Calculated properties

| crystal | symmetry | case | functional | result |
|---|---|---|---|---|
| NiAs-type palladium antimonide | - | Cd_Sb, substituted fraction x = 1/16 | DFT-PBEsol | cell parameter a 4.072 Å; cell length c 5.584 Å; ⟨dNN⟩ (dopant site, 6-fold coordination) 2.793 Å; per-atom volume change ΔV/V0 -0.493 % |
| Ni3Co3PdFe2 | P31m, No. 157 | - | PET-OMat-S (machine-learned potential) | bulk modulus 196 GPa |
| Sn4NbTaSe12 | - | 2D slab | PBE+rVV10L | calculated bandgap 0.0 eV |
| ZnCd2MgO4 | P3m1, No. 156 | - | DFT-PBEsol | cell parameter a 3.389 Å; cell length c 11.17 Å |